Computed values

DFT-PBEsol run on tetragonal ScTi₂Al₄ in I4/mmm finished: elastic stiffness coefficient c33 = 169.1 GPa, elastic stiffness coefficient c44 = 80.04 GPa, Poisson's ratio (Hill) = 0.228, polycrystalline P-wave velocity = 7.557 km s⁻¹, transverse elastic wave velocity in the polycrystal = 4.485 km s⁻¹, θD from the mean sound velocity = 573.1 K
DFT-PBEsol run on rhombohedral KNaPbHgCl₆ in R3 finished: elastic stiffness coefficient c33 = 32.65 GPa, elastic stiffness coefficient c44 = 7.04 GPa, maximum zone-centre vibrational frequency of the computational cell = 242.5 cm-1, mixing energy relative to K₂PbHgCl₆ and Na₂PbHgCl₆ in the R3 structure = 4.141 meV/atom, Poisson's ratio (Hill) = 0.393, polycrystalline P-wave velocity = 2.963 km s⁻¹
DFT-PBEsol run on tetragonal NbRh₂Al₃ in P4/mmm finished: elastic stiffness coefficient c33 = 249.9 GPa, elastic stiffness coefficient c44 = 124.5 GPa, Poisson's ratio (Hill) = 0.285, polycrystalline P-wave velocity = 6.474 km s⁻¹, transverse elastic wave velocity in the polycrystal = 3.548 km s⁻¹, θD from the mean sound velocity = 486.2 K
DFT-PBEsol run on MgCdRh2N2 in P4/mmm finished: elastic stiffness coefficient c33 = 660.1 GPa, elastic stiffness coefficient c44 = 34.98 GPa, Poisson's ratio (Hill) = 0.342, polycrystalline P-wave velocity = 5.358 km s⁻¹, transverse elastic wave velocity in the polycrystal = 2.628 km s⁻¹, θD from the mean sound velocity = 370.4 K
DFT-PBEsol run on CaYTiPt2 in I-4m2 finished: elastic stiffness coefficient c33 = 134.8 GPa, elastic stiffness coefficient c44 = 20.61 GPa, intraband plasma frequency ωp (isotropic average) = 2.633 eV, unscreened plasma energy in the basal plane = 2.713 eV, ħω_p,c = 2.467 eV, directionally averaged resistivity–mean free path product = 18.88 10⁻¹⁶ Ω m²
DFT-PBEsol run on trigonal AgTlGeBr₆ in P312 finished: elastic stiffness coefficient c33 = 16.46 GPa, elastic stiffness coefficient c44 = 8.71 GPa, Poisson's ratio (Hill) = 0.359, polycrystalline P-wave velocity = 2.201 km s⁻¹, transverse elastic wave velocity in the polycrystal = 1.032 km s⁻¹, θD from the mean sound velocity = 109.3 K
DFT (r2SCAN) run on tetragonal La₂CdO₂ in I4/mmm finished: elastic stiffness coefficient c33 = 66.30 GPa, elastic stiffness coefficient c44 = 13.19 GPa, Poisson's ratio (Hill) = 0.314, polycrystalline P-wave velocity = 3.800 km s⁻¹, transverse elastic wave velocity in the polycrystal = 1.977 km s⁻¹, θD from the mean sound velocity = 232.1 K
DFT-PBEsol run on trigonal HfTaSi₂C₄ in P3m1 finished: elastic stiffness coefficient c33 = 380.2 GPa, elastic stiffness coefficient c44 = 19.84 GPa, Poisson's ratio (Hill) = 0.361